Calculated properties

1. interstitial H near the interface of amorphous HfO2 on amorphous Al2O3, 1.9 Å into the amorphous Al2O3 from interface 2, bonded to 1 O at charge +1, bonded to 2 Hf at charge -1: HISS (remark: one site in one model; shallow levels aren't counted; its depth differs with its charge) stable charge with the Fermi level at the VBM of amorphous HfO2 1 e, stable charge with the Fermi level at the CBM of amorphous HfO2 -1 e
2. oxygen vacancy (V_O) close to the interface between amorphous HfO₂ and amorphous SiO₂, interface 1, depth 3.1 Å into a-SiO₂, 2 silicon neighbors: HISS (remark: one site in one model; shallow levels aren't counted) stable charge with the Fermi level at the VBM of amorphous HfO2 2 e, stable charge with the Fermi level at the CBM of amorphous HfO2 -2 e